DFT results

Nb6Mo5Si (space group Immm)
functional: DFT (r2SCAN)
absorption cross section per unit volume of a small sphere in water from 400 to 700 nm: 9.5 μm²/μm³
absorption cross section per unit volume of a small sphere in water from 700 to 1350 nm: 3.1 μm²/μm³

LaCuZn3 (space group Cmcm)
functional: DFT (r2SCAN)
absorption cross section per unit volume of a small sphere in water from 400 to 700 nm: 23 μm²/μm³
absorption cross section per unit volume of a small sphere in water from 700 to 1350 nm: 4.1 μm²/μm³

Cu1 Sn1 Y1 (space group No. 194)
functional: DFT (r2SCAN)
absorption cross section per unit volume of a small sphere in water from 400 to 700 nm: 20 μm²/μm³
absorption cross section per unit volume of a small sphere in water from 700 to 1350 nm: 4.4 μm²/μm³

Ca7 Li2 N2 Tl1 (space group No. 65)
functional: DFT (r2SCAN)
absorption cross section per unit volume of a small sphere in water from 400 to 700 nm: 27 μm²/μm³
absorption cross section per unit volume of a small sphere in water from 700 to 1350 nm: 22 μm²/μm³